Calculated properties

Compound, Space group, Method, Remark, Highest optical phonon frequency at Γ [cm^-1]
F₆Sr₂Zn, "Cmce, orthorhombic", r²SCAN, has imaginary modes; without LO-TO splitting, 505
Ag₂Cs₂S₄Ti, "P4₂/mcm, tetragonal", r2SCAN+rVV10, without LO-TO splitting, 431
As₃SbSi₂Zn₂, "C2, monoclinic", r²SCAN, without LO-TO splitting, 383
O₁₂P₄RbSm, "C2/c, monoclinic", r²SCAN, without LO-TO splitting, 1353
BaBr₂H₆N₂, "R-3m, rhombohedral", r2SCAN+rVV10, without LO-TO splitting, 3486
Zn2HfO4, C2/m, r²SCAN, without LO-TO splitting, 737
BaNi2F6, P-31m, r2SCAN+U, without LO-TO splitting, 459
O₆PtSbZn, "P-31c, trigonal", r²SCAN, without LO-TO splitting, 656
CuSeO₄·H₂O, "P-1, triclinic", r²SCAN, without LO-TO splitting, 3524
Rb2Pt3S4, Fmmm, r2SCAN+rVV10, without LO-TO splitting, 393
Ba6Ni5O15, R32, PBEsol+U, without LO-TO splitting, 637
BaCa₆O₁₇P₄, "R-3m, rhombohedral", r²SCAN, without LO-TO splitting, 1092